DFT results

DFT-PBEsol predicts that SnSi2C3 (space group I-4m2) (under biaxial strain of +1.2% in the (001) plane) has an average volume per atom of 12.2 Å³ per atom.